* amorphous GaZnO_x (Ga/Zn = 1/5), O atom (neighbours Zn at 1.96 Å (which has 4 O), Zn at 2.01 Å (4 O), Zn at 2.06 Å (4 O), Zn at 2.08 Å (4 O); 2.47 Å from the defect) with the most spin in its sphere at interstitial H (charge 0; as H on metal; nearest metals Zn at 1.7 Å, Zn at 1.8 Å, Zn at 3.0 Å, Zn at 3.2 Å and Zn at 3.3 Å): DFT-r2SCAN (remark: a learned potential made the glass; this form is never the stable one in HSE06) l = 0 component of the spin population in the atom's PAW augmentation sphere 0.004 electrons, p spin population ρ_p inside the atom's PAW sphere 0.159 electrons
* N₂H₄(ads) → 2 NH₂(ads) on Mo(110) with 10.7 preadsorbed O atoms per nm², cell cross-section 1.12 nm^2: RPBE//rev-vdW-DF2 (remark: not checked against measurements; the layer has a lower arrangement that the search missed) ΔE_r (each adsorbed species calculated separately) -2.21 eV
* gas-phase reaction AlBr3(NH3) → AlBr3 + NH3: a collision-limit estimate on PBE0-D3(BJ) (remark: not checked against measurements) log10 of an upper bound on the high-pressure rate constant in s⁻¹ at 200 °C 0.5, log10 of an upper bound on the high-pressure rate constant in s⁻¹ at 300 °C 3.4, log10 of an upper bound on the high-pressure rate constant in s⁻¹ at 400 °C 5.5
* polar o-phase (Pca21) Hf₀.₅Zr₀.₅O₂(001) capacitor with VO₂-terminated SrVO₃(001) top and bottom electrodes shorted together, 8 cation planes thick, ordered alloy, cubic perovskite SrVO3 strained to fit the film, abrupt single-domain model, polarization counted from cubic fluorite, at the interface that the polarization points away from: r²SCAN+rVV10 (remark: not checked against measurements; the electrode is strained by up to 6.8%; an electrode reconstructed) distance between the film's outermost cation plane and the first electrode plane 2.62 Å, Δz_buckling (first electrode layer) 0.96 Å, Bader charge per unit area of the electrode half nearer the interface 0.27 e/nm², ⟨q_Bader⟩ of the film's outermost O atoms -1.14 e, maximum height of the film's O atoms above its outermost cation plane 1.03 Å
* system of one S atom and a single unsupported 1H-WS₂ sheet without defects, at the transition state for permeation: r²SCAN+rVV10 (remark: bonds of the sheet break open; the guest pulls one of the sheet's atoms from its place; changing places with one of the sheet's atoms may be far easier; changing places with one of the sheet's atoms is probably far easier) frozen-sheet ν̃_harm of the highest guest mode 566 cm^-1, 2nd highest guest harmonic frequency in the rigid-sheet approximation 529 cm^-1, harmonic wavenumber of the guest with the sheet held still (3rd highest mode, negative if imaginary) -109 cm-1
* interstitial H in amorphous In-Ga-Zn oxide (In:Ga:Zn = 2:1:3), 162-atom sample no. 5: HSE06 (relaxed in HSE06) + transition-state theory with r²SCAN prefactors (remark: a learned potential made the glass; the activation energy is too high, to judge by measurements) log D (base 10, D in cm²/s) for the +1 charge state at 100 °C -21.5, log D (base 10, D in cm²/s) for the +1 charge state at 200 °C -17.2, log D (base 10, D in cm²/s) for the +1 charge state at 300 °C -14.3, log D (base 10, D in cm²/s) for the +1 charge state at 400 °C -12.4
* GaN(0001̄) with adsorbed H, reaction H(g) + H* → H2(g) (abstraction by a radical) at a surface N atom, H adatoms at 0.75 per surface atom, 1.05 nm² cell: HSE06-D3(BJ)//r²SCAN+rVV10 (remark: not checked against measurements) precursor-state adsorption energy before reaction (negative = bound) -0.03 eV, reaction energy ΔE, separated reactants → separated products 0.31 eV, ΔE_rxn from the separated reactants to the adsorbed products, prior to desorption 0.23 eV, desorption energy of the gaseous product 0.09 eV
* layered hexagonal (held flat) Al0.75Sc0.25N with Ga on 8.33% of the cation sites, clamped to the wurtzite phase's (0001) plane at +2% biaxial strain, one quasi-random Al32Sc12Ga4N48 cell: r²SCAN+rVV10 mean Bader charge on Al atoms 2.52 e, mean Bader charge on Ga atoms 1.71 e, mean Bader charge on Sc atoms 1.87 e, mean Bader charge on N atoms -2.29 e
* adatom of Cl on free-standing puckered monolayer SnSe: rev-vdW-DF2 (remark: a carrier spreads over the cell; one charge is never the lowest in HSE06 (negative U); its spin or shape changed in this method; such values missed their lab check) (0/+1) level relative to the valence band maximum -0.09 eV, (0/+1) level's depth below the conduction band minimum 1.10 eV, (+1/0) charge transition level relative to the vacuum level -4.62 eV, (−1/0) level relative to the valence band maximum 0.23 eV, (−1/0) level's depth below the conduction band minimum 0.78 eV, (0/-1) charge transition level relative to the vacuum level -4.31 eV
* H₃O⁺-mediated hydrolysis of the Si–O bond of the SiO_xN_y model cluster Si(NH₂)₂(OH)-OSiH₃ in water, 3 additional explicit water molecules, 1 M etchant, associative mechanism: r²SCAN-D4/SMD//B3LYP-D4 (remark: this method missed its lab check) G(TS4) − G(separated reactants) for Si–O bond formation at 25 °C -33.1 kJ mol⁻¹, relative Gibbs energy of intermediate 4 (adduct, 25 °C, separated reactants taken as zero) -47.3 kJ mol⁻¹, ΔG(TS5) vs. separated reactants (3 H transfers, 25 °C) -27.1 kJ mol⁻¹, G_rel of the 5th intermediate (adduct, T = 25 °C, referenced to separated reactants) -23.8 kJ mol⁻¹, Gibbs free energy of TS6 (Si-O bond cleavage) relative to the separated reactants at 25 °C -16.7 kJ mol⁻¹, Gibbs free energy of the product complex relative to the separated reactants at 25 °C -64.3 kJ mol⁻¹
* an O vacancy near the interface of amorphous Al2O3 on amorphous In3GaZn2O8, 1.7 Å into the amorphous In3GaZn2O8 from interface 2, total charge 0, reaction: the O vacancy + H2 → 2 H on its cations: r²SCAN+rVV10 + transition-state theory with a kT/h prefactor (remark: one path at one site in one model; an end point may not be fully relaxed; not checked against measurements) log10 k_f (k_f in s⁻¹, ZPE-corrected) at 125 °C -0.2, log10 k_f (k_f in s⁻¹, ZPE-corrected) at 400 °C 5.4, log10(k_rev/s⁻¹) with zero-point energy correction at 125 °C -0.1, log10(k_rev/s⁻¹) with zero-point energy correction at 400 °C 5.5
* amorphous InGaZnO₄ with 6.9 OH/nm², reaction O-H* + O-Si(SiCl3)Cl2* → (O)2Si(SiCl3)Cl* + HCl (later ligand exchange; following O-H* + Si2Cl6 → O-Si(SiCl3)Cl2* + HCl; the grafted Si is bonded to one O of the surface; SiCl3 = trichlorosilyl), periodic surface cell, 1.16 nm²: r²SCAN+rVV10 (remark: one patch of a glass that a learned potential made) ZPE correction to the barrier -0.01 eV
* Hf1 O4 Zr1 [Pc, No. 7], copper dopant on a hafnium site (Cu_Hf), polar orthorhombic phase, Hf and Zr in alternate (001) planes, charge 0, spin 3/2, about C1 symmetry, nucleus: Zr with 7 O at 2.03 to 2.29 Å, 3.62 Å from the atom with the most spin: DFT-HSE06 (remark: hardly checked against measurements for such a metal; a lower, rearranged state exists; the isotropic part is numerically unsure by about 3 MHz; the isotropic part lacks core polarization) isotropic component of the ⁹¹Zr hyperfine tensor -3.31 MHz
* Cu [Fm3̄m, No. 225], antimony at a substitutional site (Sb_Cu): RPBE (remark: the same calculation in PBEsol missed its lab check) elastic dipole P, with P_ij = P δ_ij (positive for expansion of the host) 9.5 eV
* rock-salt MgO, lithium–vacancy complex (Li_Mg–V_O), most favourable atomic arrangement for each defect charge: DFT-HSE06 (remark: not checked against measurements) lowest of the three principal elastic dipole components, charge +1, Fermi level pinned to the VBM (positive = lattice dilation) 1.3 eV, elastic dipole tensor, middle principal component, q = +1, E_F at VBM, positive if the defect expands the lattice 3.6 eV, most positive principal value of the elastic dipole tensor for charge state +1, Fermi level pinned at the VBM (positive for an expansive defect) 3.6 eV
* the aqueous cleavage of the Si-Br bond of SiH3-Br by HF2⁻, 3 further explicit waters, etchant at 1 mol/L, an alternative to the lowest path found, associative path: ωB97M-V/C-PCM//B3LYP-D4 (remark: this method missed its lab check; rough, as a constrained structure stands in for a saddle) free energy of activation ΔG_act (25 °C, max. rise from reactants or any prior minimum) 47.5 kJ mol⁻¹
* fourth transition state in the aqueous cleavage of the Si-N bond of SiF3-N(SiH3)2 (a cluster model of silicon nitride) by water (helped by F⁻), 3 further explicit waters, etchant at 1 mol/L, associative path; at this point: Si-F breaks and H transfer: ωB97M-V/SMD//B3LYP-D4 Si–N(leaving group) Wiberg bond index 0.62, q_IAO(central Si) 1.92 e, leaving N atom charge (IAO) -1.34 e
* amorphous In-Zn oxide (In:Zn = 1:5), Zn atom (bonded to 4 O; 3.63 Å from the defect) at interstitial H (charge -1; as a hydroxyl; nearest metals Zn at 2.3 Å, Zn at 2.3 Å, Zn at 2.6 Å, Zn at 2.7 Å and Zn at 2.9 Å): HSE06 on r²SCAN geometries (remark: such values missed their lab check; a learned potential made the glass; it may ionize in a larger cell; metals trap two of the electrons, and in HSE06 such forms are almost never as stable as charge +1) QCC C_Q for Zn-67 19.8 MHz
* wurtzite AlN with Zn on 4.17% of the cation sites and Ge on 4.17% of the cation sites, stress-free, one quasi-random Al44Zn2Ge2N48 cell: DFT (LDA) longitudinal acoustic velocity along c (open circuit) 10.57 km s⁻¹
* alpha-quartz SiO₂ [P3₂21, No. 154], arsenic–nitrogen complex (As_Si–N_O), most favourable atomic arrangement for each defect charge: DD-r²SCAN (remark: the supercell may bias an open shell's anisotropy; not checked against measurements) dE_f/dε_∥ ((001) biaxial strain, tension positive, charge state +1, E_F = E_VBM) 27 meV/%, lowest slope of formation energy vs. tensile strain among defect orientations, uniaxial stress along [100], charge +1, Fermi level at the valence band maximum 3 meV/%, upper limit over orientations of the formation energy vs. tensile strain slope, uniaxial stress along [100], charge +1, Fermi energy at the valence band edge 26 meV/%
* Si2Cl6 adsorbed on a free sheet of graphene, coverage 0.77 per nm², intact: r²SCAN+rVV10 q_ads (Bader, net) 0.00 e, ΔΦ_ads 0.03 eV
* V_O defect in amorphous In-Zn oxide, In/Zn = 1/1, mean of 6 O sites, each with 1 In + 3 Zn nearest neighbours: DFT-HSE06 (remark: a learned potential made the glass; not checked against measurements; the RPA puts such levels lower in energy; leaves out sites that trap nothing; some of its traps are shallow in r2SCAN, and may ionise in a larger cell) (0/+2) level's depth below the conduction band minimum -0.52 eV, trap depth below E_C of the (+2/0) level, after any downhill migration hop in each charge state -0.74 eV, +2/0 transition level below the conduction band, with both charges kept at one site -0.29 eV
* the gas-phase dissociative electron attachment e⁻ + BHI2 → BHI⁻ + I: CCSD(T)//ωB97X-D3(BJ) (remark: not checked against measurements) E_th (thermochemical, 0 K) 2.24 eV
* gas-phase protolysis MoH2Cp2 + HCl → MoHCp2Cl + H2: r²SCAN-D4//ωB97X-D3(BJ) (remark: the same calculation in ωB97M-V missed its lab check on transition metals' reaction enthalpies) enthalpy of reaction at 298 K -55.1 kJ mol⁻¹
* hexagonal MoSi₂(101̄1) surface reaction H₂O(ad) + Br(ad) → HBr(ad) + OH(ad) (Si termination): rev-vdW-DF2 transition-state O–H bond length for the bond being broken 1.38 Å, TS H···Br distance (bond formation) 1.59 Å, modulus of the imaginary harmonic frequency of the transition structure on a rigid slab 193 cm^-1, q_Bader(ads) at the TS -0.71 e, ΔE_ZPE‡ for the forward reaction -0.13 eV
* •C≡Si3 defect near the SiO₂/4H-SiC(112̄0) interface, 0.8 Å into the 4H-SiC from interface 1, total charge 0, reaction: C• + H2 → C-H + H: LC-ωPBE + transition-state theory with a kT/h prefactor (remark: one path at one site in one model; the same calculation in HSE06 missed its lab check) log10 k_f (k_f in s⁻¹, ZPE-corrected) at 125 °C 9.1, log10 k_f (k_f in s⁻¹, ZPE-corrected) at 400 °C 10.9, log10(k_rev/s⁻¹) with zero-point energy correction at 125 °C 5.8, log10(k_rev/s⁻¹) with zero-point energy correction at 400 °C 8.9
* As1 Ga1 [F4̄3m, No. 216], Mg substituting for Ga at an intrinsic stacking fault (ISF) on (111), charge q = -1, vs. the same site in the bulk on the polar fault's lower-energy side: HSE06 on r²SCAN geometries (VASP) (remark: not checked against measurements; uncertain by about 0.005 eV from the potential step across the fault) site energy at 0.4 Å from the fault center toward the cation face (hexagonal stacking) -0.041 eV, relative defect energy ΔE at a hexagonal (h) site 2.9 Å from the fault mid-plane towards the anion-polar face -0.027 eV
* wet-etch step in which aqueous F⁻ breaks the Ge-N bond of Ge(OH)₃-NH₂ (a surface cluster model of surface-oxidized germanium nitride), 3 additional explicit water molecules, 1 M etchant, associative mechanism: r²SCAN-D4/SMD//B3LYP-D4 (remark: this method missed its lab check) relative free energy ΔG of the adduct INT3 at 25 °C with the separated reactants as reference 7.4 kJ mol⁻¹, Gibbs free energy change at 25 °C on going from the separated reactants to transition state 4 (breaking of the Ge-N bond) 23.8 kJ mol⁻¹, Gibbs free energy of the product complex relative to the separated reactants at 25 °C -21.0 kJ mol⁻¹
* amorphous InGaO_x (In/Ga = 1/1), In atom (bonded to 6 O; 3.19 Å from the defect) at interstitial H (charge -1; as H on metal; nearest metals Ga at 1.7 Å, Ga at 2.2 Å, In at 2.3 Å, In at 2.9 Å and Ga at 3.1 Å): LAK on r²SCAN geometries (remark: such values missed their lab check, which had only other elements; a learned potential made the glass; usually not the lowest form at this charge; includes a lasting rearrangement of the glass) ¹¹⁵In nuclear quadrupole coupling constant (C_Q) 345 MHz
* single Co adatom on the Ta(110) surface alloy with 25 at.% Sn in the outermost layer: r²SCAN+rVV10 (remark: functionals disagree on its spin; the added element's arrangement is assumed) closest Ta separation at the energetically most favourable adsorption site 2.44 Å, adatom z coordinate at its ground-state site, with the clean surface's topmost atom at z = 0 1.28 Å, net atomic charge from Bader analysis at the most stable site -0.53 e, absolute Hirshfeld spin moment of the adatom at its most stable site 1.63 μ_B
* c-Si, migration of the Bi_Si–V_Si pair, path: the lowest for long-range travel, charge -1: DFT-r2SCAN (remark: a change of spin could lower the barrier; this method missed its lab check) migration energy E_m at ΔV/V_0 = -1.5% (hydrostatic) 1.880 eV, migration energy E_m at ΔV/V_0 = +1.5% (hydrostatic) 2.062 eV, minimum hopping barrier among orientations at ε_biaxial = -2% in the (001) plane 1.737 eV, minimum hopping barrier among orientations at ε_biaxial = +2% in the (001) plane 2.079 eV, migration energy at -1% strain under uniaxial stress along [110], most favorable orientation 1.901 eV, migration energy at +1% strain under uniaxial stress along [110], most favorable orientation 1.936 eV
* gas-phase reaction of PtCl₂(CO)₂ with SiH₂Cl₂ giving the oxidative-addition product Pt(SiH₂Cl)Cl₃(CO)₂: transition-state theory with Eckart tunneling on CCSD(T)//ωB97X-D3(BJ) (remark: the same calculation in ωB97M-V missed its lab check on rates; part of the path wasn't followed, so the barrier may be higher; may be far slower at low pressure; its basis overbinds saddles with such heavy atoms, so the barrier is probably too low) log10 k_HPL at 100 °C (k in cm³/molecule/s) -42.1, log10 k_HPL at 200 °C (k in cm³/molecule/s) -36.4, log10 k_HPL at 300 °C (k in cm³/molecule/s) -32.6, log10 k_HPL at 400 °C (k in cm³/molecule/s) -30.0